Computed values

crystal	case	method	remark	core-level I 3d5/2 binding energy (from the Fermi level, calibrated to one measured line) [eV]
bare (0001)-oriented ruthenium surface	I atom (bonded to Ti, and to 3 Ru of the surface; one of 2 alike) of intact adsorbed TiI4, at a coverage of 0.99/nm²	RPBE ΔSCF on r²SCAN+rVV10 geometries	its lab check passed, but had no case like this; partly dissociated, with a bond stretched by over 18%; at best metastable, as a reacted form is lower	620.15